Computed values

With PBEsol ΔSCF on r2SCAN geometries, we obtain for an O–Cl defect pair (O_Se–Cl_Se) in 2H-tungsten(IV) selenide (2H polytype, at the measured lattice, charge +1, atom: W with 1 O at 2.06 Å, 1 Cl at 2.49 Å and 4 Se at 2.52 Å, 2.1 Å from the defect) (remark: such values missed their lab check, which had only other elements) a core-level W 4f binding-energy shift (relative to the perfect crystal) of 0.90 eV.